First-principles data

hexagonal Co2Al5 (space group P63/mmc, #194), H_i
functional: DFT-r2SCAN
binding energy for single-H insertion: -0.35 eV
volume change on inserting one H atom: 3.3 Å^3
total magnetic moment of the cell with one extra H atom relative to the pristine cell: 0.00 μB

NiRhAs (space group P4/nmm), interstitial H
functional: DFT-r2SCAN
binding energy for single-H insertion: -1.05 eV
volume change on inserting one H atom: 3.6 Å^3
total magnetic moment of the cell with one extra H atom relative to the pristine cell: 0.00 μB

tetragonal Nb2Pt (space group P42/mnm, #136), H_i
functional: DFT-r2SCAN
binding energy for single-H insertion: 0.24 eV
volume change on inserting one H atom: 2.4 Å^3
total magnetic moment of the cell with one extra H atom relative to the pristine cell: 0.00 μB

Hf2TaC3 (space group Pnma), interstitial H
functional: DFT-r2SCAN
binding energy for single-H insertion: -1.39 eV
volume change on inserting one H atom: 2.6 Å^3
total magnetic moment of the cell with one extra H atom relative to the pristine cell: 0.00 μB

tetragonal MnFe7 (space group I4/mmm, #139), H_i
functional: DFT-r2SCAN
binding energy for single-H insertion: 0.04 eV
volume change on inserting one H atom: 2.0 Å^3
total magnetic moment of the cell with one extra H atom relative to the pristine cell: -0.30 μB
loss of net moment upon insertion of a single hydrogen atom: 0.30 μB

hexagonal CrN2 (space group P63/mmc, #194), H_i
functional: DFT-r2SCAN
binding energy for single-H insertion: -2.33 eV
volume change on inserting one H atom: 4.5 Å^3
total magnetic moment of the cell with one extra H atom relative to the pristine cell: 1 μB

trigonal Nb2C (space group P-3m1, #164), H_i
functional: DFT-r2SCAN
binding energy for single-H insertion: 0.64 eV
volume change on inserting one H atom: 2.1 Å^3
total magnetic moment of the cell with one extra H atom relative to the pristine cell: 0.00 μB

tetragonal Pr2ZnBi4 (space group P-4m2, #115), H_i
functional: r²SCAN+rVV10
remark: 4f moments left out
binding energy for single-H insertion: -0.53 eV
volume change on inserting one H atom: 7.1 Å^3
total magnetic moment of the cell with one extra H atom relative to the pristine cell: 0.00 μB